Calculated properties

Compound  Space group  Case  Method  Mean electron effective mass [m_e]
Li2BiNbO6  R-3, no. 148  at p = 2 GPa  r2SCAN  0.63